Computed values

| Compound | Space group | System | Theory | Remark | Result |
|---|---|---|---|---|---|
| gaseous Cr(CO)4(NCMe) | - | name: (acetonitrile)tetracarbonylchromium | PBE0-D3(BJ)//ωB97X-D3(BJ) | not checked against measurements; the ion may have a lower form | adiabatic electron affinity (rearranged anion) 1.42 eV |
| cubic Sc<sub>2</sub>O<sub>3</sub> | Ia-3 | vacancy–Mg complex (V<sub>Sc</sub>–Mg<sub>Sc</sub>), lowest-energy structure taken separately for each charge | r2SCAN meta-GGA | the spin is unsure; not checked against measurements | lowest eigenvalue of the elastic dipole tensor in charge state 0 (positive for lattice expansion) -5.9 eV; middle principal value of the elastic dipole tensor P<sub>ij</sub> at q = 0 (positive = expands the crystal) 3.9 eV; maximum eigenvalue of the elastic dipole tensor P<sub>ij</sub> for q = 0 (positive = expansive) 6.8 eV |
| SiH<sub>3</sub>CH<sub>3</sub> on Si-terminated Mo<sub>3</sub>Si(110) with 11.1 C atoms per nm² preadsorbed | - | simulation cell of 1.35 nm² in the surface plane | rev-vdW-DF2 | the surface itself rearranges; the layer rearranges into a lower form than its reference; an adsorbed state may be short-lived; it may split as it lands; the layer has a lower arrangement that the search missed; may include a further rebuilding of the surface | length of the C–H bond in the adsorbed state 1.10 Å; length of the C–Si bond in the adsorbed state 1.87 Å; max. Si-H bond length (adsorbate) 1.53 Å |
| (0001) face of alpha-phase Al<sub>2</sub>O<sub>3</sub>, hydroxylated to 5.1 terminally bound and 5.1 bridge-bonded OH per nm² | - | Si atom (in C3H9Si; bonded to 3 C, and to O of the surface) of the adsorbed product of the step O-H* + SiMe3(NMe2) → O-SiMe3* + HNMe2, surface concentration Γ = 0.73 nm⁻² | r2SCAN ΔSCF on r2SCAN+rVV10 geometries | not checked against measurements; the product may have lower forms | Si 2p3/2 core-electron binding energy shift (ΔCEBE) from Si attached to N and 3 C in an isolated Me3SiNMe2 molecule -0.13 eV; Si 2p3/2 CLS, initial-state component, relative to Si bonded to N and 3 C in Me3SiNMe2(g) 0.42 eV; final-state component of the Si 2p3/2 core-level shift (CLS) vs. Si bonded to N and 3 C in gas-phase Me3SiNMe2 -0.55 eV |
| metathesis reaction SnCl<sub>4</sub> + SiF<sub>4</sub> → SnCl<sub>3</sub>F + SiClF<sub>3</sub> in the gas phase | - | - | transition-state theory with Eckart tunneling on r2SCAN-D4//ωB97X-D3(BJ) | not checked against measurements | decadic logarithm of the reaction rate constant in cm³ per molecule per second at 100 °C in the high-pressure limit -30.5; decadic logarithm of the reaction rate constant in cm³ per molecule per second at 200 °C in the high-pressure limit -27.0; decadic logarithm of the reaction rate constant in cm³ per molecule per second at 300 °C in the high-pressure limit -24.7; decadic logarithm of the reaction rate constant in cm³ per molecule per second at 400 °C in the high-pressure limit -23.1 |
| additional O atom in a-Ti<sub>42</sub>C<sub>17</sub>N<sub>41</sub> | - | in one cell, at the highest saddle of the easiest endless path, with nearby atoms Ti 1.80, N 2.20, Ti 2.22 Å away, without zero-point energy | RPBE on rescaled r2SCAN geometries | not checked against measurements; a cell of the glass isn't fully settled; the settled glass's own saddles weren't calculated, which makes the barrier unsure; for H in metallic glasses such barriers are mostly above the measured ones; a learned potential made the glass | activation energy Q<sub>p</sub> for permeation from gaseous triplet O<sub>2</sub> on a per-atom basis -0.60 eV; activation energy for diffusion 2.75 eV |
| vacant O site near the boundary between non-crystalline Y<sub>2</sub>O<sub>3</sub> and non-crystalline SiO<sub>2</sub> | - | 3.0 Å from interface 1 in a-SiO<sub>2</sub>, coordinated by 2 Si | HISS | one site in one model; a metastable level in HSE06; the same calculation in HSE06 missed its lab check | +1/0 trap level above the valence band edge of amorphous Y<sub>2</sub>O<sub>3</sub> 1.00 eV |
| gaseous NH2Br | - | name: bromoamine | binary-encounter-Bethe (BEB) theory on G0W0 levels//ωB97X-D3(BJ) | not checked against measurements | Maxwellian-averaged ionization rate coefficient at an electron temperature of 2 eV 2.1e-16 m³/s; Maxwellian-averaged ionization rate coefficient at an electron temperature of 3 eV 1.7e-15 m³/s; Maxwellian-averaged ionization rate coefficient at an electron temperature of 5 eV 1.1e-14 m³/s; Maxwellian-averaged ionization rate coefficient at an electron temperature of 10 eV 5.2e-14 m³/s |
| the third transition state in the aqueous cleavage of the Si-N bond of Si(NH2)2F-NHSiH3 (a cluster model of silicon nitride) by OH⁻ | - | 6 further explicit waters, etchant at 1 mol/L, associative path; at this point: Si-N breaks and H transfer | B3LYP-D4/C-PCM | - | Si–N distance to the leaving group 2.105 Å; magnitude of the imaginary wavenumber 572 cm^-1 |
| monoclinic Ga<sub>2</sub>O<sub>3</sub> | - | Si–C complex (Si<sub>Ga</sub>–C<sub>O</sub>), charge 0, spin 1/2, on the Ga site with 4 O at a mean 1.84 Å and the O site with 3 Ga at a mean 1.87 Å, about C1 symmetry, nucleus: Ga with 1 C at 1.94 Å and 5 O at 1.98 to 2.20 Å, 1.94 Å from the atom with the most spin | HSE06 hybrid DFT | the isotropic part lacks core polarization | ⁶⁹Ga isotropic hyperfine coupling -198 MHz; dipolar hyperfine coupling T(⁶⁹Ga) (A∥ = A<sub>iso</sub> + 2T) 4.83 MHz |
| dissociative step Si<sub>2</sub>Cl<sub>6</sub>* → 2 SiCl<sub>3</sub>* on the Si-terminated NbSi<sub>2</sub>(10-12) slab precovered to 13.7 Si nm⁻² | - | simulation cell of 1.53 nm² in the surface plane | rev-vdW-DF2 | this method missed its lab check on clean surfaces' barriers; the layer has a lower arrangement that the search missed; the clean surface's value is doubtful; DFT didn't follow the whole path; it binds differently on the clean surface | transition-state destabilization relative to the clean surface, both energies referenced to the gas (positive = less stable) 0.25 eV |
| MoOCl<sub>3</sub>* dissociation to MoCl<sub>3</sub>* + O* on O/Mo(110) with an initial coverage of 10.7 O atoms/nm² | - | simulation cell of 1.12 nm² in the surface plane | harmonic transition-state theory on r2SCAN+rVV10//rev-vdW-DF2 | the same calculation in rev-vdW-DF2 missed its lab check on clean surfaces' barriers; the layer rearranges into a higher form than its reference, and a lower one may exist; an adsorbed state may be short-lived; it may split as it lands; a ligand has nearly left the adsorbed molecule; the layer has a lower arrangement that the search missed; the barrier may be far too high, as the path may not begin at the reactant's lowest pose; only an estimate, as no saddle converged; may be too fast, as any rise to the separated fragments isn't counted | decadic logarithm of the forward rate coefficient in s⁻¹ at 200 °C -6.6; decadic logarithm of the forward rate coefficient in s⁻¹ at 300 °C -3.2; decadic logarithm of the forward rate coefficient in s⁻¹ at 400 °C -0.8 |
| amorphous indium-zinc oxide (1:1 In:Zn) | - | O atom (bonded to 2 In and 2 Zn; 3.84 Å from the defect) at interstitial H (charge +1; as a hydroxyl; nearest metals In at 2.6 Å, Zn at 2.6 Å, In at 2.6 Å, In at 2.7 Å and In at 3.2 Å) | r2SCAN meta-GGA | such values missed their lab check; a learned potential made the glass | NQCC C_Q for ¹⁷O 2.12 MHz; η (EFG) 0.58 |
| hydroxylated m-HfO<sub>2</sub>(-111) with 2.3 terminal and 2.3 bridging OH groups per nm² | - | band of the antisymmetric Hf-O stretch of O bonded to four Hf (mixed with the Hf-O stretch of OH bonded to two Hf; one mode per cell) at the reacting site after the step O-HfCl3* + H2O → O-HfCl2(OH)* + HCl (earlier: HfCl4 binds at O-H and loses Cl as HCl), lateral cell size 1.3 nm² | GGA-PBEsol | the product may have lower forms | average length of the stretching bonds 2.235 Å |
| amorphous multicomponent oxide with In, Ga and Zn cations in a mole ratio of 3:1:1 | - | In atom (bonded to 5 O; 2.68 Å from the defect) at interstitial H (charge -1; as a hydroxyl; nearest metals In at 2.4 Å, In at 2.7 Å, In at 2.7 Å, In at 3.0 Å and Ga at 3.2 Å) | HSE06 on r2SCAN geometries | such values missed their lab check, which had only other elements; a learned potential made the glass; the structure isn't a minimum in HSE06; it may ionize in a larger cell; metals trap two of the electrons, and in HSE06 such forms are almost never as stable as charge +1 | ¹¹⁵In quadrupolar coupling constant C_Q 271 MHz |
| SiCl<sub>2</sub>N(CH<sub>3</sub>)<sub>2</sub>* → SiClN(CH<sub>3</sub>)<sub>2</sub>* + Cl* on Si/Ti-terminated Ti<sub>5</sub>Si<sub>3</sub>(0001) | - | - | optB88-vdW//rev-vdW-DF2 | the same calculation in rev-vdW-DF2 missed its lab check; the program warned about an electronic state; the barrier may be too low, as DFT didn't follow the whole path | barrier height from the adsorbed reactant to the transition state 0.92 eV |
| SiGe (F-43m) with Be on 1.56% of the Si sites (3.7×10²⁰ cm⁻³) | - | ordered alloy, periodic array of neutral dopants, at the undoped r2SCAN lattice, no spin-orbit coupling | LAK on r2SCAN geometries | not checked against measurements | E<sub>VBM</sub> − E<sub>F</sub> (pristine host, rigid bands, equal hole concentration) 0.289 eV; D(E<sub>F</sub>) for rigid bands of the pure host at matched hole density 4.1e+21 per eV per cm³ |
| amorphous indium-zinc oxide (2:1 In:Zn) | - | O atom (bonded to 4 In; 3.19 Å from the defect) at an O vacancy with one H 3.1 Å away (charge -1; as H on metal; the missing O was bonded to 3 In; the metals nearest to the vacant site are In at 1.5 Å, In at 2.1 Å, In at 2.4 Å, Zn at 2.4 Å and In at 3.6 Å) | HSE06 on r2SCAN geometries | such values missed their lab check; a learned potential made the glass; it may ionize in a larger cell; metals trap two of the electrons, and in HSE06 such forms are almost never as stable as charge +1; includes a lasting rearrangement of the glass | NQCC C_Q for ¹⁷O -1.84 MHz |
| reactant complex of the gas-phase ligand exchange PtH(CH3)2Cp + BH3 → PtH2(CH3)Cp + BH2CH3 | - | singlet state | ωB97X-D3(BJ) | - | entropy change from the isolated reactants at 298 K and 1 bar -148.2 J/(mol K); platinum–boron interatomic distance for the additional bond joining the reactants 2.59 Å; order of the additional platinum-boron bond between the two reacting species from Mayer analysis 0.19; hydrogen–boron interatomic distance for the additional bond joining the reactants 1.48 Å; order of the additional hydrogen-boron bond between the two reacting species from Mayer analysis 0.31; Hirshfeld partial charge summed over the first reactant's atoms 0.34 e |
| C5H5N on a pristine GaP(110) surface | - | coverage 0.80 × 10¹⁴ cm⁻², molecular state | RPBE-D3//r2SCAN+rVV10 | the same calculation in r2SCAN+rVV10 missed its lab check | E<sub>ad</sub> (negative values indicate attraction to the surface) -1.14 eV |
| missing oxygen atom with 2 added hydrogen atoms near the GaN(0001)/Al<sub>2</sub>O<sub>3</sub> interface | - | 1.1 Å deep in a-Al<sub>2</sub>O<sub>3</sub> on Ga-face GaN (0001), interface 1 | HSE06 hybrid DFT | one site in one model; includes a wider rearrangement of the stack; a lower structure may be missing; not checked against measurements | E<sub>b</sub> relative to 2 free H atoms (positive if bound), at fixed charge q = +2 4.93 eV; E<sub>b</sub> relative to 2 isolated H atoms (E<sub>b</sub> > 0 if bound), E<sub>F</sub> at midgap of GaN 4.93 eV |
| RhSi | Pnma | Cl interstitial defect (Cl<sub>i</sub>), lowest-energy site, Cl kicks out Si and occupies its site, Cl coordinated by 4 Rh and 3 Si, host Si displaced off-lattice, Cl referenced to HCl with H<sub>2</sub> as by-product | r2SCAN meta-GGA | not checked against measurements | solution energy without ZPE correction 5.95 eV; ZPE-corrected solution energy 5.95 eV |
| aqueous conversion of [Zr(C6H10NO4)(OH)(H2O)2] (capped octahedral, singlet, ligand bound by 2 alcohol O, 1 amine N and 1 carboxyl O) to [Zr(C6H10NO4)(OH)(H2O)] (octahedral, singlet, ligand bound by 2 alcohol O, 1 amine N and 1 carboxyl O) | - | balanced by liquid water; ligand, in any protonation state: bicinate | PBE0-D3(BJ)/SMD//B3LYP-D4 with no outer waters | not checked against measurements | standard ΔG at 25 °C -5.1 kJ mol⁻¹ |
| cubic Y<sub>2</sub>O<sub>3</sub> | - | O–Al complex (O<sub>i</sub>–Al<sub>Y</sub>), lowest-energy structure taken separately for each charge | r2SCAN meta-GGA | not checked against measurements | lowest eigenvalue of the elastic dipole tensor in charge state 0 (positive for lattice expansion) -9.2 eV; middle principal value of the elastic dipole tensor P<sub>ij</sub> at q = 0 (positive = expands the crystal) -7.6 eV; maximum eigenvalue of the elastic dipole tensor P<sub>ij</sub> for q = 0 (positive = expansive) -3.6 eV |